Calculated properties

r2SCAN+rVV10 gives a ZrN (100)/TaN (10-10) [P-6m2] stack a work of separation (WoS) of 2.13 J/m^2, a closest atomic contact across the interface of 2.29 Å and a work function difference (film minus the substrate) of -3.26 eV.
r2SCAN+rVV10 gives an IrGe4 (0001)/HfS2 (0001) stack (remark: this method failed a lab check: work of separation) a work of separation (WoS) of 0.80 J/m^2.
r2SCAN+rVV10 predicts that a cubic CdSe (111)A/Fe2O3 (0001) stack has a work of separation (WoS) of 1.02 J/m^2, a closest atomic contact across the interface of 2.34 Å and an interface dipole potential step ΔV of 1.04 eV.
r2SCAN+rVV10 gives a TaN (10-10) [P-6m2]/NiO (100) stack (remark: this method failed a lab check: work of separation) a work of separation (WoS) of 2.89 J/m^2.
r2SCAN+rVV10 gives a K2MgH4 (001)/Ba5Sb4 (100) stack a work of separation (WoS) of 0.26 J/m^2, a closest atomic contact across the interface of 3.26 Å and an interface dipole potential step ΔV of -1.65 eV.
r2SCAN+rVV10 predicts that P63/mcm Ti5Si3(10-11) on Ibam Ba2ZnBi2(011) (remark: this method failed a lab check: work of separation) has a work of separation (WoS) of 1.80 J/m^2.
r2SCAN+rVV10 gives a ZrSiO4 (110)/TeO2 (101) stack a work of separation (WoS) of 0.74 J/m^2, a closest atomic contact across the interface of 2.10 Å and an interface dipole potential step ΔV of 0.86 eV.
r2SCAN+rVV10 predicts that an Au (111)/VRh3 (110) stack has a work of separation (WoS) of 3.40 J/m^2, a closest atomic contact across the interface of 2.63 Å and a work function difference (film minus the substrate) of 1.04 eV.